{"formula": "intermetallic TaW₂Co₁₂", "sg": "I4/m", "xc": "GGA-PBEsol", "magnetic moment per atom [μ_B/atom]": 0.7}
{"formula": "intermetallic SrMo₁₅", "sg": "Cmmm", "case": "middle pair", "xc": "rev-vdW-DF2", "remark": "doubtful: it includes the strain energy of another functional's geometry", "pairwise interaction energy ΔE_int (positive = repulsive) [eV]": 0.156}
{"formula": "intermetallic Ta₄Cr₃", "sg": "P6/mmm", "xc": "HISS", "average volume per atom [Å³/atom]": 15}
{"formula": "platinum nickel silicide (PtNi₃Si₄)", "sg": "P2₁/m", "case": "(010) facet, 5.1 Å film", "xc": "PET-OMat-S (machine-learned potential)", "specific surface energy [J m⁻²]": 1.6}
{"formula": "cobalt platinum silicide (Co₂PtSi₂)", "sg": "P4/mbm", "case": "(100) facet, 6.6 Å film", "xc": "LDA", "remark": "doubtful: it includes the strain energy of another functional's geometry", "specific surface energy [J m⁻²]": 2.7}
{"formula": "CrZnSF₅", "sg": "P1", "case": "Al atom occupying a Zn lattice site (4-fold site), 1 in 4", "xc": "GGA-PBEsol", "total spin magnetic moment of the cell [μB]": 11, "largest atomic spin magnetic moment [μB]": 2.503}
{"formula": "BaCu₂GeS₄", "sg": "P3₁21", "case": "neutral H interstitial, 24-atom cell", "xc": "r²SCAN", "total spin magnetic moment of the cell [μB]": 1, "largest atomic spin magnetic moment [μB]": 0.191}
{"formula": "tungsten titanium molybdenum carbide (WTi₃Mo₂C₆)", "sg": "C2/m", "case": "(100) facet, 9.2 Å film", "xc": "vdW-DF2", "remark": "doubtful: it includes the strain energy of another functional's geometry", "specific surface energy [J m⁻²]": 2.5}
{"formula": "tantalum gold carbide (Ta₄AuC₃)", "sg": "P6₃/mmc", "xc": "HSE", "incompressibility [GPa]": 274}
{"formula": "intermetallic In₃SnBi", "sg": "P1̄", "case": "Pb atom occupying a Sn lattice site, 1 in 6", "xc": "r2SCAN+rVV10", "remark": "doubtful: it includes the strain energy of another functional's geometry", "substitution energy [eV]": -0.1}
{"formula": "Hf₃TiS₂Se₆", "sg": "P3m1", "case": "neutral native S interstitial, 48-atom cell, from the pure elements", "xc": "GGA-PBEsol", "remark": "doubtful: it includes the strain energy of another functional's geometry", "formation enthalpy [eV]": 2.1}
{"formula": "MgSb₂F₈", "sg": "C2/m", "xc": "rVV10", "remark": "without LO-TO splitting", "maximum zone-center phonon frequency (no LO-TO splitting) [cm^-1]": 516}
{"formula": "La2Ir3RhGe4", "sg": "P-4m2", "case": "neutral Ir-on-Ge antisite (site 3 of 3), 30-atom cell, from the pure elements", "xc": "r²SCAN", "formation enthalpy [eV]": 2.0}
{"formula": "mercury niobium fluoride (Hg₂NbF₆)", "sg": "P3̄1m", "case": "(101̄0) facet, 8.7 Å film", "xc": "r²SCAN", "E_vac − EF [eV]": 6.5}
{"formula": "intermetallic Y₂Ir₃Zn", "sg": "R3̄m", "case": "neutral Ir-on-Zn antisite defect, 24-atom cell, from the pure elements", "xc": "GGA-PBEsol", "formation enthalpy [eV]": -0.5}
{"formula": "Hf3ZrCo2", "sg": "Pmc21", "case": "(110) surface, 3.8 Å film", "xc": "PET-OMat-S (machine-learned potential)", "specific surface energy [J m⁻²]": 1.9}
{"formula": "HfTa5Mo4", "sg": "P4/mmm", "xc": "GGA-PBEsol", "average DOS within approximately ±0.2 eV of the Fermi level [states/eV per atom]": 0.911}
{"formula": "Pt3Se4", "sg": "R-3m", "case": "Cl substituting for Se (site 2 of 2), 1 in 16", "xc": "HSE", "average DOS within approximately ±0.4 eV of the Fermi level [states/eV per atom]": 0.244}
{"formula": "magnesium zinc oxide (Mg₃ZnO₄)", "sg": "Cm", "case": "(010) facet, 4.9 Å film", "xc": "r²SCAN", "electron affinity [eV]": 2.6}
{"formula": "niobium molybdenum germanide (Nb₄MoGe₃)", "sg": "I4/mcm", "case": "(101) facet, 9.0 Å film", "xc": "r²SCAN", "average DOS within approximately ±0.2 eV of the Fermi level [states/eV per atom]": 0.482}
{"formula": "Ga₄Se₃S", "sg": "Pmc2₁", "case": "two-dimensional crystal, 1 layer", "xc": "LDA", "computed bandgap energy [eV]": 1.9}
{"formula": "intermetallic Nb₃W₅", "sg": "Im3̄m", "xc": "r2SCAN+SOC", "average DOS within approximately ±0.4 eV of the Fermi level [states/eV per atom]": 0.493}
{"formula": "intermetallic Pt₂Pd₄In(110) surface", "sg": "C2/m", "case": "10.7 Å film", "xc": "PET-MAD-S 1.6 (machine-learned potential)", "specific surface energy [J m⁻²]": 1.8}
{"formula": "intermetallic Zr₅Ga₃", "case": "(101) surface slab, about 7 Å thick, with Si for the outermost Ga", "xc": "N12", "E_vac − EF [eV]": 3.3}